DFT results

[DFT (PBEsol)] Ag2ClF (P4/mmm): E_form = -0.62 eV atom⁻¹
[r2SCAN meta-GGA] NbSTe (P-6m2) (remark: doubtful: it includes the strain energy of another functional's geometry): E_form = -0.79 eV atom⁻¹
[SevenNet-l3i5 (machine-learned potential)] Co2Cu3Al3 (P-6m2): E_form = -0.20 eV atom⁻¹
[DFT-LDA] W4S3Se5 (P3m1), P3m1 ordered phase, 30% dissimilar pairs (remark: doubtful: it includes the strain energy of another functional's geometry): E_form = -0.76 eV atom⁻¹
[DFT-LDA] Ge7Si (Pmn2_1): E_form = 0.03 eV atom⁻¹
[MACE-MPA-0 (machine-learned potential)] Ge2SbAlSe5 (P3m1) (remark: doubtful: it includes the strain energy of another functional's geometry): E_form = -0.36 eV atom⁻¹
[DFT (PBE)] MnNiGaSn (F-43m): E_form = 0.17 eV atom⁻¹
[DFT (PBE)] GaIn (R-3m): E_form = 0.05 eV atom⁻¹
[DFT (PBEsol)] InScMn2O6 (P-3m1), magnetic ordering: ferromagnetic: E_form = -2.11 eV atom⁻¹
[DFT-LDA] Ti2Pd2GeSi (Pmn2_1) (remark: doubtful: it includes the strain energy of another functional's geometry): E_form = -0.83 eV atom⁻¹
[PBEsol+SOC] TiNbSi4 (Amm2) (remark: doubtful: it includes the strain energy of another functional's geometry): E_form = -0.58 eV atom⁻¹
[DFT (PBEsol)] V3FeSi4 (R3): E_form = -0.52 eV atom⁻¹